C40 TaSi2 (P6422) / r2SCAN / DOS near EF (about ±0.2 eV) 0.328 states/eV per atom